Relaxed structures from a DFT study of the reaction ScCp2Cl* + H* → ScCpCl* + CpH* on Al/Sc-terminated Al3Sc(111) precovered with 10.3 H per nm²

They can include metastable forms and reference structures, such as a clean host or a free molecule. Learned potentials proposed many of the starting structures, and made any amorphous part.

A slab (Al84H21Sc28), relaxed in rev-vdW-DF2 with the first 56 atoms held:
133
Lattice="15.3199 0 0 -7.66 13.2674 0 0 0 27.5" pbc="T T F"
Sc 0 0 6
Al 7.66 0 6
Al 2.736 0.948 6
Al 10.396 0.948 6
Sc 5.471 1.895 6
Al 13.131 1.895 6
Al 0.547 2.843 6
Al 8.207 2.843 6
Al 3.283 3.791 6
Sc 10.943 3.791 6
Al -1.641 4.738 6
Al 6.019 4.738 6
Sc 1.094 5.686 6
Al 8.754 5.686 6
Al -3.83 6.634 6
Al 3.83 6.634 6
Al -1.094 7.581 6
Sc 6.566 7.581 6
Al 1.641 8.529 6
Al 9.301 8.529 6
Sc -3.283 9.477 6
Al 4.377 9.477 6
Al -0.547 10.424 6
Al 7.113 10.424 6
Al -5.471 11.372 6
Sc 2.189 11.372 6
Al -2.736 12.32 6
Al 4.924 12.32 6
Al 6.019 0.316 8.364
Al 13.678 0.316 8.364
Al 1.094 1.264 8.364
Sc 8.754 1.264 8.364
Al 3.83 2.211 8.364
Al 11.49 2.211 8.364
Sc -1.094 3.159 8.364
Al 6.566 3.159 8.364
Al 1.641 4.107 8.364
Al 9.301 4.107 8.364
Sc 4.377 5.054 8.364
Al 12.037 5.054 8.364
Al -0.547 6.002 8.364
Al 7.113 6.002 8.364
Al 2.189 6.95 8.364
Sc 9.848 6.95 8.364
Al -2.736 7.897 8.364
Al 4.924 7.897 8.364
Sc 0 8.845 8.364
Al 7.66 8.845 8.364
Al -4.924 9.793 8.364
Al 2.736 9.793 8.364
Al -2.189 10.74 8.364
Sc 5.471 10.74 8.364
Al 0.547 11.688 8.364
Al 8.207 11.688 8.364
Sc -4.377 12.636 8.364
Al 3.283 12.636 8.364
Sc 12.041 0.627 10.736
Al 4.391 0.656 10.737
Al -0.54 1.565 10.737
Al 7.091 1.586 10.74
Sc 2.186 2.534 10.729
Al 9.862 2.538 10.744
Al 12.567 3.476 10.746
Al 0.012 4.449 10.75
Sc 7.667 4.424 10.735
Al 10.402 5.349 10.737
Al 2.714 5.375 10.736
Sc -2.202 6.317 10.712
Al 5.489 6.332 10.735
Al -4.374 8.229 10.739
Al -1.676 9.171 10.73
Al 1.111 10.125 10.745
Sc 8.765 10.12 10.708
Al -3.82 11.045 10.736
Al 3.807 11.059 10.745
Sc -1.095 12.005 10.743
Al 6.59 12.033 10.73
Al 1.647 12.938 10.748
Al -6.029 12.968 10.744
Al 4.929 3.478 10.754
Al 0.549 7.268 10.77
Al 8.184 7.277 10.751
Sc 3.287 8.21 10.779
Al 6.022 9.162 10.77
Sc 0.006 0.023 13.137
Al 7.679 0.032 13.13
Al 2.751 0.933 13.11
Al 10.367 0.957 13.117
Sc 5.471 1.903 13.144
Al 13.161 1.923 13.122
Al 8.22 2.809 13.125
Al 0.506 2.862 13.122
Al 3.282 3.824 13.122
Sc 10.941 3.79 13.142
Al -1.64 4.728 13.096
Al 6 4.766 13.126
Al 8.78 5.718 13.127
Al 3.867 6.534 13.06
Al 11.447 6.639 13.097
Al -1.14 7.6 13.064
Al 9.304 8.521 13.091
Sc -3.295 9.493 13.135
Al -0.533 10.37 13.13
Al 7.136 10.47 13.058
Al -5.449 11.402 13.093
Al -2.783 12.336 13.136
Al 4.949 12.272 13.123
Sc 1.076 5.716 13.161
Sc 6.563 7.613 13.166
Al 1.601 8.545 13.186
Al 4.397 9.51 13.187
Sc 2.184 11.384 13.15
H 12.151 5.149 14.143
H -0.724 6.064 14.137
H -2.753 7.755 14.142
H 7.764 9.005 14.126
H -5.079 9.787 14.147
H 8.296 11.582 14.142
H 6.062 0.182 14.16
H 13.538 0.338 14.158
H 1.233 1.354 14.155
H 11.569 2.084 14.153
H 3.704 2.31 14.163
H 6.616 3.312 14.16
H 1.636 3.968 14.162
H 9.154 4.112 14.161
H 7.21 5.896 14.167
H 2.767 9.701 14.177
H -2.1 10.859 14.156
H 0.406 11.759 14.162
H 3.356 12.776 14.154
H 1.673 7.281 14.363
H 5.143 8.499 14.372
